Computed values

crystal & space group & functional & optical reflectivity R at 450 nm [%] & optical reflectivity R at 550 nm [%] & optical reflectivity R at 633 nm [%] & optical reflectivity R at 650 nm [%] \\
\hline
Ag2 Y3 Zn2 & C2/m & r²SCAN & 49 & 50 & 53 & 53 \\